At the r²SCAN+rVV10 level, hydroxylated anatase TiO2(001), with 4.7 terminal OH per nm², after replacing 3.1 OH per nm² by Cl (1.28 nm² cell) (remark: from a provisional projection) shows a mean ICOHP of the intact back bonds to O before the modification (surface Ti bonded to 1 Cl of the added atoms) of -4.64 eV and a mean ICOHP of the intact back bonds to O after the modification (surface Ti bonded to 1 Cl of the added atoms) of -4.75 eV.
According to r²SCAN+rVV10, restructured a-SiO2 terminated by free OH after adsorption of 2.8 HCl molecules per nm² (cell area 1.45 nm²) (remark: a rebuilt layer, which a real surface needn't reach; from a provisional projection; one patch of a glass that a learned potential made) has a mean ICOHP of the intact back bonds to O before the modification (surface Si bonded to 1 Cl of the added atoms) of -8.72 eV and a mean ICOHP of the intact back bonds to O after the modification (surface Si bonded to 1 Cl of the added atoms) of -8.75 eV.